r2SCAN+rVV10 predicts that the (001) surface of MgPb2S3 (space group Immm) (12.2 Å film) has a surface energy σ of 0.50 J/m^2.
DFT-HSE06 predicts that Pd1 Sr4 Zn3 (space group No. 25) has an electronic DOS in a window of about ±0.4 eV centered on the Fermi energy of 0.582 states/eV per atom.
DFT-HSE06 predicts that CaCuIn2 (space group Cmcm) has an electronic DOS in a window of about ±0.4 eV centered on the Fermi energy of 0.263 states/eV per atom.
r2SCAN+D3(BJ) predicts that a 2D form of Cl1 Ga1 (space group No. 12) (4 layers) has a valence band maximum below the vacuum level of 4.84 eV.
HSE12s gives neutral N at an interstitial site (N_i) in Au4 Ba3 Sr1 (space group No. 229) (32-atom cell) an electronic DOS in a window of about ±0.4 eV centered on the Fermi energy of 0.589 states/eV per atom.
rVV10 gives a neutral Te-on-Se antisite defect (Te_Se) (site 1 of 3) in Nb2 Se3 Te1 (space group No. 187) (36-atom cell) an electronic DOS in a window of about ±0.4 eV centered on the Fermi energy of 0.827 states/eV per atom.
PET-OMat-S (machine-learned potential) gives the (11-20) facet of Ca2 Mg1 S3 (space group No. 164) (9.7 Å film) a surface energy σ of 0.85 J/m^2.
DFT-r2SCAN gives Au4 Ba2 Ge1 S4 Se4 Si1 (space group No. 3) a harmonic mean of the directional hole effective masses of 0.520 mₑ, a median energy of optical excitations of 5.413 eV and a mixing energy relative to BaAu2GeS2Se2 and BaAu2SiS2Se2 in the P21212 structure of 0.488 meV per atom.
GAM predicts that neutral H at an interstitial site (H_i) in S3 Se1 W2 (space group No. 44) (24-atom cell) has a calculated largest spacing between adjacent energy levels near the Fermi level of 0.722 eV and a calculated ε(lowest unoccupied) − ε(highest occupied) of 0.000 eV.
DFT-r2SCAN predicts that a neutral Mn-site vacancy (V_Mn) in Cl4 Fr2 Mn1 (space group No. 139) (28-atom cell) has a total magnetic moment per cell of 3 μB and a largest on-site spin moment of 4.511 μB.
DFT-r2SCAN gives BaNi2Ge (space group P63/mmc) an electronic DOS in a window of about ±0.2 eV centered on the Fermi energy of 0.730 states/eV per atom.
DFT-HSE06 predicts that substitutional Re on the Ni site (Re_Ni) in 2H-BaNiO3 (space group No. 194) (1 in 6) has a calculated largest spacing between adjacent energy levels near the Fermi level of 1.749 eV, a calculated ε(lowest unoccupied) − ε(highest occupied) of 0.000 eV, a total magnetic moment per cell of 3 μB and a largest on-site spin moment of 1.385 μB.